{"compound": "Mo2C (dimolybdenum carbide)", "space_group": "Pbcn", "system": "Ag_i diffusion, axes a < c < b", "method": "RPBE on r²SCAN geometries", "remark": "not checked against measurements", "diffusion barrier along [001] [eV]": 0.69, "3D migration barrier [eV]": 1.91, "formation energy of the highest transition state for Ag migration, referenced to bulk Ag [eV]": 7.59}